1. La2PtGe3 in Pmm2, no. 25: r2SCAN elastic stiffness constant C12 43.7 GPa, elastic stiffness constant C22 160 GPa, elastic stiffness constant C23 78.6 GPa
2. Sr2Ni3IrGe4 in P-4m2, no. 115: r2SCAN elastic stiffness constant C12 34.7 GPa, elastic stiffness constant C66 33.1 GPa
3. BaMo(PO4)2 in P-3, no. 147: r2SCAN+U elastic stiffness constant C44 23.4 GPa, elastic stiffness constant C14 6.2 GPa
4. Fe6Al5Ge in P2/m: r2SCAN elastic stiffness constant C44 87.1 GPa, elastic stiffness constant C55 72.4 GPa, elastic stiffness constant C66 88.1 GPa, elastic stiffness constant C15 -32.3 GPa, elastic stiffness constant C25 23.1 GPa, elastic stiffness constant C35 -22.4 GPa